Pt4Mn3Fe (I4/mmm) by PBEsol (remark: not the ground state) -> lowest optical-branch frequency at the BZ center (negative for an imaginary mode) 62.83 cm-1
V2NbB4 (No. 71) by r2SCAN -> electronic DOS in a window of about ±0.2 eV centered on the Fermi energy 0.372 states/eV per atom
Pt3PdNi4 (No. 99) by HSE06 (remark: doubtful: it includes the strain energy of another functional's geometry) -> enthalpy of formation -0.2 eV/atom
NaPbTiBiO6 (No. 216) by HSE06 -> theoretical band gap 2.5 eV